DFT results

amorphous SiBCN with 8% H (modelled as Si28B24N54C8H10), reaction B-N + CH3OH → B-OCH3 + H-N of one molecule with one B-N bond, at one 1.44 Å bond picked as typical, with the attacked B bonded to 2 N and 1 C, and the leaving N to 2 B and 1 Si at angles of 117° and 121° to the bond, in the product by r2SCAN+rVV10 (remark: the glass is a bond-switching model; the attacked bond doesn't fully break) -> Bader charge on B at the site of attack 2.24 e, leaving N Bader charge -2.00 e, q_Bader(O of the molecule) -1.37 e, Bader effective charge of the H atom that undergoes transfer 0.45 e